First-principles data

Cu1 Fe1 Ga2 Hf2 Ir2 in P-4m2, Zr substitutional on Hf, 25% Zr substitution by TM → DOS within ~0.4 eV of EF 0.443 states/eV per atom, spin polarization ratio near the Fermi energy 30.73 %
(001)-oriented Si1 Sn1 surface in P4₃22, H-terminated 4.5 Å slab by DFT-HSE06 → valence band maximum below the vacuum level 5.91 eV
C3 Nb2 Ta3 Ti1 in P3m1 by DFT (LDA) → DOS within ~0.4 eV of EF 0.556 states/eV per atom
Ba1 Ca2 Mg1 Se4 in Cmcm, I substitutional on Se (next to 4 Ca), 1 in every 16 substituted by DFT-HSE06 (remark: doubtful: it includes the strain energy of another functional's geometry) → ΔE_sub 1.51 eV
CaNbBi2O8 in Cmmm, (100) surface, 10.4 Å film by DFT-r2SCAN → DOS within ~0.2 eV of EF 0.121 states/eV per atom
Mo1 Pd6 Zn1 in P4/mmm, neutral Mo on the Zn site, supercell size: 32 atoms by r²SCAN+SOC → DOS within ~0.4 eV of EF 0.760 states/eV per atom
Au1 Mn3 N1 in Pm-3m, C substitutional on N, 1 in every 8 substituted by r²SCAN+rVV10 (remark: not the ground state) → DOS within ~0.4 eV of EF 0.284 states/eV per atom, spin polarization ratio near the Fermi energy -6.81 %, net spin magnetization integrated over the cell 86.91 μ_B, largest atomic spin magnetic moment 3.440 μ_B
Rh1 Sc6 Te2 in P31m, neutral Rh on the Sc site (14-fold site), supercell size: 27 atoms by DFT-HSE06 → DOS within ~0.4 eV of EF 0.625 states/eV per atom
Au3 Zn13 in Amm2, neutral Zn on the Au site (next to 1 Au and 11 Zn), supercell size: 32 atoms by DFT-HSE06 → DOS within ~0.4 eV of EF 0.261 states/eV per atom
(110)-oriented Cs1 H2 N1 surface in P2₁/m, 9.6 Å slab by SCAN → valence band maximum below the vacuum level 2.99 eV
MgCd5S4Te2 in P3m1 by DFT-HSE06 → theoretical widest band gap in the vicinity of the Fermi level 0.790 eV, theoretical E_gap (HOMO-LUMO) 0.790 eV
Ag4 Au3 in C2/m by r²SCAN-L (remark: doubtful: it includes the strain energy of another functional's geometry) → formation energy -0.01 eV/atom
(0001)-oriented Br6 Na3 Sc1 surface in P-31c, 6.5 Å slab by HSE12 → theoretical lowest direct band-gap energy E_dir 5.472 eV
Ir1 Ni3 Si2 in Pmc2₁, Fe substitutional on Ni (next to 8 Ni and 5 Si), 1 in every 12 substituted by DFT-HSE06 → DOS within ~0.4 eV of EF 0.188 states/eV per atom, spin polarization ratio near the Fermi energy -9.82 %, net spin magnetization integrated over the cell 2.88 μ_B, largest atomic spin magnetic moment 2.851 μ_B
MnFe2Ni3 in Amm2, (010) surface, 3.4 Å film by DFT (LDA) → magnetization M 1.99 μ_B/atom
Mg1 Sc3 Sn1 Zr3 in Pm by DFT-r2SCAN → V/N 22.8 Å^3/atom
Al1 Ga1 N4 Sc2 in Pm, neutral Al on the Sc site (site 1 of 2), supercell size: 32 atoms by r²SCAN+D3(BJ) → theoretical widest band gap in the vicinity of the Fermi level 3.146 eV, theoretical E_gap (HOMO-LUMO) 3.146 eV
(100)-oriented Au1 O6 Sc3 surface in P-1, 12.7 Å slab by N12-SX → EA 2.63 eV
AgCu7 in P4/mmm, (110) surface, 3.7 Å film by DFT-HSE06 → E_vac − EF 4.50 eV
Hf1 O5 Y2 in C2/c by DFT-r2SCAN → cell length a 11.78 Å, lattice constant b 5.483 Å, lattice constant c 7.630 Å
Y2ScRh3 in P4/mmm, (101) surface, 9.4 Å film by DFT-PBEsol → E_vac − EF 3.15 eV
(100)-oriented As1 Ni5 Zn2 surface in I4/mmm, 3.6 Å slab by DFT-r2SCAN → theoretical bandgap 0.00 eV
Hf2Ni4ZnAl in P-3m1, (10-10) surface, 10.5 Å film by HSE03 → DOS within ~0.2 eV of EF 0.443 states/eV per atom
Ag2 Au4 Li3 in C2/m by DFT-HSE06 → DOS within ~0.4 eV of EF 0.219 states/eV per atom
Cu2NiZnTe4 in I-42m, Se substituting for Te, 1 in 16 by DFT-r2SCAN → DOS within ~0.4 eV of EF 0.681 states/eV per atom
MgPt2Ga in P63/mmc, neutral Pt interstitial, 32-atom cell by SCAN → DOS within ~0.4 eV of EF 0.359 states/eV per atom
Ta6WMo5 in Immm, (001) surface, 20.3 Å film by r²SCAN+SOC (remark: doubtful: it includes the strain energy of another functional's geometry) → surface energy γ 2.88 J/m²
(001)-oriented Ag1 Sr2 surface in C2/m, 15.0 Å slab by rev-vdW-DF2 → E_vac − EF 2.40 eV
(100)-oriented Hg3 Te5 Zn2 surface in C2, 20.0 Å slab by DFT-HSE06 → theoretical lowest direct band-gap energy E_dir 1.350 eV
Ir1 O6 Rh1 Sr1 in P312 by TPSS (remark: doubtful: it includes the strain energy of another functional's geometry) → enthalpy of mixing ΔH_mix from the P-31m end members SrIr₂O₆ and SrRh₂O₆ -25.71 meV atom⁻¹
Ta6RhPt5 in Immm by SCAN+rVV10 → DOS within ~0.4 eV of EF 0.506 states/eV per atom
Hf3 S1 Se9 Zr2 in Cm by rVV10 → compression modulus 36 GPa